DFT results

| Crystal | Symmetry | Case | Theory | Result |
|---|---|---|---|---|
| Co3NiGe4 | C2/m | - | DFT (PBEsol) | density of states within about 0.2 eV of the Fermi energy 0.540 states/eV per atom; Hill shear modulus 86.51 GPa; VRH Young's modulus 221.5 GPa; Poisson's ratio (Hill) 0.280; speed of sound (longitudinal, polycrystalline) 5.783 km s⁻¹; speed of sound (shear waves, polycrystal) 3.196 km s⁻¹ |
| Cu3SbTe4 | Fmm2 | I-42m ordered phase | HSE06 hybrid DFT | density of states within about 0.4 eV of the Fermi energy 0.185 states/eV per atom |
| WMoSSe2Te | P3m1 | under biaxial strain of +2% in the (0001) plane, other dimensions fixed | BEEF-vdW | strain energy 9.796 meV/atom; average of the two in-plane principal stresses (tension taken as positive) 3.475 GPa |
| La6Bi3PTe2 | C2/m | - | HSE06 hybrid DFT | V/N 34.0 Å3/atom |